DFT results

[DFT (r2SCAN)] TiN in Fm-3m, #225, constant hydrostatic P = 4 GPa, tension ∥ [100], other σij relaxed, σ and ε referenced to the state under P alone (remark: past the first instability in r2SCAN): shortest Ti-N distance (among the unstrained crystal's neighbours, at the highest stress) = 2.06 Å, longest Ti-N distance (among the unstrained crystal's neighbours, at the highest stress) = 2.42 Å